* rhombohedral Co3IrSi4 in R3, #146: GFN1-xTB (tight binding) lowest zone-center optical phonon frequency (negative if imaginary) 123.8 cm-1
* orthorhombic calcium sulphate in Pmn2_1, #31: DFT (PBE) electron effective mass 0.53 m₀
* hexagonal CdZnO2 in P-6m2, #187: DFT (r2SCAN) formation enthalpy -1.26 eV per atom
* cubic hafnium orthosilicate in F-43m, #216, ε_biax = -1% in the (001) plane: DFT (PBE) computed smallest valence-to-conduction band gap at the same k-point 4.770 eV
* cubic iron monoaluminide in Pm-3m, #221: DFT (PBE) D_calc 5.795 g/cm3, mean nearest-neighbour (NN) spacing 2.489 Å, a-axis length 2.874 Å, average distance from the Fe site to its 8 nearest neighbors 2.489 Å [experimental value: density 5.56 g/cm³, a = 2.917 Å (B2, powder, before milling, long-range order parameter 0.885, XRD full-pattern fitting)]
* cubic In4Si3O12 in I-43d, #220: DFT (PBE) formation enthalpy -1.98 eV per atom
* monoclinic BeCd4Zn3Se8 in Pm, #6: DFT (LDA) electron effective mass 0.09 m₀
* SrSc2HfO6 in P4/mmm, at 3 GPa: DFT (PBEsol) a-axis length 3.883 Å, unit cell dimension c 8.043 Å, D_calc 6.191 g/cm3, mean nearest-neighbour (NN) spacing 2.107 Å, average distance from the Hf site to its 12 nearest neighbors 2.578 Å
* cubic copper tantalum selenide in P-43m, #215: hybrid DFT (HSE06) computed smallest valence-to-conduction band gap at the same k-point 2.977 eV
* tetragonal PbMnTi2O6 in P4/mmm, #123: DFT (PBEsol) lowest zone-center optical phonon frequency (negative if imaginary) -195.0 cm-1
* rhombohedral Hf2Zr2N3 in R3m, #160: MACE-MPA-0 (machine-learned potential) (remark: without LO-TO splitting) top zone-centre optical mode 532 cm-1
* tetragonal perovskite lead titanium oxide, (110) biaxial strain, ε_∥ = -3.6%, ε_⊥ = 0: DFT (PBE) mean nearest-neighbour (NN) spacing 1.982 Å, distance from titanium to the closest atom in its first coordination shell 1.762 Å, longest Ti–neighbour distance in the first coordination sphere 1.762 Å
* trigonal PdAu6AgIn2 in P3m1, #156: AM05 (remark: doubtful) DOS within ~0.2 eV of E_F 0.337 states/eV per atom
* SnGeSi4 in P3m1: DFT (r2SCAN) directionally averaged hole effective mass (harmonic mean) 0.171 m₀, Voigt–Reuss–Hill shear modulus 55.60 GPa, Young's modulus (Voigt–Reuss–Hill average) 135.1 GPa, stiffness matrix element C11 157.7 GPa, stiffness matrix element C12 41.20 GPa
* hexagonal Y2GaP3 in P-6m2, #187: DFT (PBEsol) D_calc 4.565 g/cm3, mean nearest-neighbour (NN) spacing 2.719 Å, a-axis length 3.827 Å, unit cell dimension c 9.766 Å, average distance from the Ga site to its 6 nearest neighbors 2.653 Å
* monoclinic Cs2Sn4Cl5Br5 in Cm, #8: DFT (PBE) (remark: doubtful) directionally averaged hole effective mass (harmonic mean) 3.863 m₀
* Zr3Ge3N8 in C2: DFT (r2SCAN) distance from zirconium to the closest atom in its first coordination shell 2.019 Å, longest Zr–neighbour distance in the first coordination sphere 2.189 Å
* monoclinic WCr3O8 in Pm, #6, ε_biax = -1% in the (001) plane: DFT (PBE) DOS within ~0.4 eV of E_F 0.327 states/eV per atom, spin polarization P close to the Fermi level 78.13 %, maximum local spin moment 2.119 Bohr magnetons, strain-induced change in total energy 1.423 meV atom⁻¹, mean biaxial stress (tension positive) -2.131 GPa
* Ni2InSb in P21: MACE-MPA-0 (machine-learned potential) (remark: doubtful: it relaxed to a cell whose proportions differ from the given one's by over 8%) lowest zone-center optical phonon frequency (negative if imaginary) 43.10 cm-1
* monoclinic TiSi2O6 in C2, #5: DFT (PBEsol) (remark: without LO-TO splitting) top zone-centre optical mode 1093 cm-1
* YLuSi2O7 in C2: DFT (PBE) directionally averaged hole effective mass (harmonic mean) 2.671 m₀
* rhombohedral Ge3Si3N8 in R3, #146, +1% strain along [0001], no Poisson relaxation: DFT (PBE) mean nearest-neighbour (NN) spacing 1.779 Å, distance from silicon to the closest atom in its first coordination shell 1.747 Å, longest Si–neighbour distance in the first coordination sphere 1.802 Å
* trigonal Hg2Zn2S3Se in P3m1, #156, same cell size and shape as Cd2Zn2S3Se: SevenNet-0 (machine-learned potential) lowest zone-center optical phonon frequency (negative if imaginary) 18.08 cm-1
* orthorhombic SrCaTi2O6 in Cmmm, #65, (001) biaxial strain, ε_∥ = +2%, ε_⊥ = 0: GLLB-SC computed smallest valence-to-conduction band gap at the same k-point 4.047 eV
* tetragonal Co2Ni3Si10 in I4/mmm, #139: GFN1-xTB (tight binding) (remark: without LO-TO splitting) top zone-centre optical mode 352 cm-1
* monoclinic Mg3CdZn4O8 in Pm, #6: SevenNet-0+D3(BJ) (machine-learned potential) average volume per atom 12.5 A^3/atom
* orthorhombic GeSi3O8 in Fmm2, #42, at a pressure of 12 GPa: rigid-ion Morse (force field) average volume per atom 17.0 A^3/atom
* rhombohedral CuZr in R-3m, #166: DFT (PBE) (remark: doubtful: it includes the strain energy of another functional's geometry) total-energy difference E − E_Cm 300.4 meV atom⁻¹
* hexagonal In2GaAlO6 in P-6m2, #187: DFT (PBEsol) average high-frequency dielectric constant 4.390
* β-nickel monoaluminide, same cell size and shape as NiMn: DFT (PBEsol) total magnetic moment per atom 0.00 Bohr magnetons per atom
* LaYO3 in P-3m1, +0.5% biaxial strain in the (10-10) plane: DFT (r2SCAN) lowest zone-center optical phonon frequency (negative if imaginary) 69.65 cm-1
* TiWRuCu in P4mm, on the lattice of TiWAgCu: RPBE DOS within ~0.2 eV of E_F 0.771 states/eV per atom, avg. Fermi velocity v_F 2.961 10⁵ m/s